DFT-r2SCAN run on TiNiIrAl in F-43m finished: calculated direct band gap = 0.50 eV, calculated SOC-corrected band gap = 0.21 eV
r2SCAN + SOC run on As2Ba3O16P4 in C2/c finished: r2SCAN gap with SOC = 5.00 eV